Computed values

CuSnSbS4 (Imma, no. 74) / r²SCAN / 3d orbital population per Cu atom (occupied states): 9.7 / normalized first moment of the occupied Cu 3d projected density of states about EF: -2.24 eV / 5s orbital population per Sn atom (occupied states): 1.3 / normalized first moment of the occupied Sn 5s projected density of states about EF: -8.55 eV / 5p orbital population per Sn atom (occupied states): 1.9 / 5s orbital population per Sb atom (occupied states): 1.9
Sc4Ir2Cu (R-3m, no. 166) / r²SCAN / incompressibility: 121 GPa
Ba6Sc2Ti4O17 (P63/mmc, no. 194) / r²SCAN / E above hull: 0.0 meV atom⁻¹ / atomisation energy per atom: 6.46 eV per atom / D_calc: 5.34 g/cc
YbPt (Pnma, no. 62) / r²SCAN / unscreened free-carrier plasma energy ħω_p: 2.03 eV / minimum Drude plasma frequency over polarization directions: 1.63 eV / total solar absorptance of an opaque surface: 46 % / daylight transmittance of a 10 nm film: 24 % / mean ε2 over 800–2500 nm (interband only, no Drude term): 30